Relaxed structures from a DFT study of Mg on Al's site next to a vacancy of N in AlN (P63mc)

They can include metastable forms, forms that only their symmetry keeps from distorting, and reference structures, such as a clean host or a free molecule. Many lattices were held, and may come from another functional. Learned potentials proposed many of the starting structures, and made any amorphous part.

A supercell with the defect (79 Al, 1 Mg and 79 N atoms, charge +1, net moment 1 μB), relaxed in HSE06:
159
Lattice="-12.4285 0 0 6.2142 -5.3817 9.9579 -1.5536 13.4542 0" pbc="T T T"
Al -12.422 1.803 0
Al -9.319 1.796 0.01
Al -6.219 1.795 0.002
Al -10.867 4.486 0.007
Al -7.779 4.476 0.012
Al -4.672 4.465 0
Al -12.419 7.172 0.007
Al -6.244 7.174 0.002
Al -10.853 9.872 0.004
Mg -4.727 9.908 0.004
Al -12.414 12.578 0
Al -9.313 12.555 0
Al -3.121 12.589 0.003
Al -3.103 6.992 0.063
Al -1.395 9.957 0.066
N -10.879 -0.904 1.896
N -7.766 -0.902 1.9
N -4.654 -0.897 1.901
N -1.55 -0.892 1.903
N -9.322 1.796 1.924
N -6.212 1.794 1.903
N -3.106 1.798 1.897
N 0 1.797 1.9
N -10.87 4.485 1.92
N -7.774 4.48 1.926
N -4.658 4.493 1.897
N -1.554 4.492 1.894
N -9.321 7.18 1.898
N -6.213 7.173 1.902
N -3.103 7.179 1.9
N -0.002 7.179 1.899
N -10.879 9.866 1.898
N -7.763 9.863 1.899
N -1.554 9.863 1.902
N -4.642 9.858 2.014
Al -10.883 0.892 2.482
Al -7.758 0.889 2.482
Al -4.656 0.894 2.488
Al -1.557 0.9 2.489
Al -9.324 3.587 2.51
Al -6.207 3.584 2.483
Al -3.107 3.587 2.487
Al -0.004 3.586 2.484
Al -10.87 6.287 2.484
Al -7.768 6.288 2.482
Al -4.678 6.279 2.506
Al -1.538 6.274 2.506
Al -9.314 8.976 2.488
Al -6.207 8.972 2.505
Al -3.114 8.975 2.526
Al 0.014 8.964 2.509
Al -10.872 11.661 2.491
Al -7.758 11.657 2.485
Al -4.656 11.658 2.506
Al -1.562 11.679 2.507
N -9.322 -1.792 4.392
N -6.209 -1.794 4.39
N -3.104 -1.782 4.408
N -0.003 -1.797 4.396
N -7.757 0.889 4.385
N -4.658 0.899 4.391
N -1.556 0.898 4.387
N 1.544 0.885 4.382
N -6.201 3.587 4.385
N -3.108 3.588 4.385
N -0.012 3.587 4.382
N -7.763 6.293 4.382
N -4.657 6.283 4.397
N -1.554 6.281 4.39
N 1.549 6.295 4.383
N -9.322 8.978 4.386
N -6.22 8.967 4.407
N -3.089 8.961 4.414
N 0 8.978 4.393
N -9.326 3.59 4.473
Al -9.322 1.741 4.93
Al -7.725 4.513 4.93
Al 1.504 4.516 4.946
Al -7.76 -0.909 4.975
Al -4.658 -0.896 4.983
Al -1.557 -0.893 4.988
Al 1.55 -0.908 4.982
Al -6.205 1.79 4.971
Al -3.106 1.793 4.979
Al -0.008 1.789 4.97
Al -4.65 4.487 4.979
Al -1.564 4.486 4.977
Al -9.319 7.189 4.97
Al -6.21 7.186 4.987
Al -3.103 7.175 4.999
Al -0.007 7.188 4.983
Al -7.766 9.869 4.983
Al -4.658 9.87 4.969
Al -1.552 9.868 5
Al 1.557 9.869 4.984
N -6.212 -3.584 6.883
N -3.104 -3.587 6.879
N 0 -3.584 6.892
N 3.108 -3.587 6.882
N -7.766 -0.898 6.88
N -4.66 -0.894 6.885
N -1.553 -0.897 6.886
N 1.553 -0.898 6.884
N -6.215 1.796 6.878
N -3.106 1.795 6.881
N 0 1.785 6.863
N 3.107 1.771 6.863
N -7.749 4.497 6.862
N -4.663 4.486 6.879
N -1.563 4.49 6.866
N 1.531 4.5 6.88
N -9.313 7.183 6.861
N -6.213 7.174 6.887
N -3.108 7.174 6.892
N -0.009 7.184 6.869
Al 3.104 3.59 7.019
Al -6.208 -1.793 7.468
Al -3.106 -1.796 7.469
Al -0.006 -1.793 7.475
Al 3.108 -1.796 7.467
Al -7.755 0.889 7.453
Al -4.655 0.895 7.469
Al -1.556 0.893 7.473
Al 1.536 0.892 7.456
Al -6.202 3.583 7.454
Al -3.106 3.589 7.467
Al -0.033 3.571 7.471
Al -7.772 6.298 7.457
Al -4.658 6.28 7.472
Al -1.551 6.279 7.474
Al 1.553 6.32 7.473
Al -6.209 8.977 7.464
Al -3.109 8.972 7.474
Al -0.002 8.974 7.476
Al 3.111 8.977 7.47
N -0.096 3.516 9.321
N 1.568 6.404 9.322
N -4.657 -4.479 9.372
N -1.558 -4.484 9.379
N 1.545 -4.462 9.372
N 4.676 -4.458 9.368
N -6.204 -1.785 9.372
N -3.111 -1.798 9.377
N -0.009 -1.789 9.378
N 3.107 -1.783 9.369
N -4.665 0.898 9.373
N -1.566 0.873 9.376
N 1.551 0.903 9.361
N 4.668 0.898 9.358
N -6.216 3.584 9.359
N -3.124 3.585 9.365
N -7.774 6.282 9.362
N -4.664 6.278 9.373
N -1.548 6.277 9.372
Al 3.107 -3.586 9.955
Al 4.672 -0.921 9.957
Al -3.106 1.794 9.955
Al -1.558 4.473 9.952
Al 0.008 7.194 9.953
